r2SCAN+SOC run on Ta2NbVN4 (space group Pmm2) finished: near-Fermi-level density of states (DOS, window half-width ≈ 0.2 eV) = 0.054 states/eV per atom